Computed values

GaAlN2 (P3m1), electrons by HSE06+SOC → 300 K Seebeck coefficient when doped to 1e+18 carriers per cubic centimeter -318 μV K⁻¹, 300 K Seebeck coefficient when doped to 1e+19 carriers per cubic centimeter -139 μV K⁻¹, 300 K Seebeck coefficient when doped to 1e+20 carriers per cubic centimeter -37 μV K⁻¹
ZnBeS₂ (Pna2₁), positive charge carriers (holes) by HSE06+SOC → 300 K Seebeck coefficient when doped to 1e+18 carriers per cubic centimeter 526 μV K⁻¹, 300 K Seebeck coefficient when doped to 1e+19 carriers per cubic centimeter 334 μV K⁻¹, 300 K Seebeck coefficient when doped to 1e+20 carriers per cubic centimeter 173 μV K⁻¹, 300 K Seebeck coefficient when doped to 1e+21 carriers per cubic centimeter 56 μV K⁻¹